Simulation summary

orthorhombic TiGe2O6 (No. 21) / DFT-PBE / calculated smallest direct gap 4.392 eV